At the LAK level, LaYAl2O6 in R32, No. 155 (remark: doubtful: the cell and its end members may not have kept one structure) shows a mixing energy relative to YAlO3 and LaAlO3 in the R-3c structure of 19.67 meV/atom.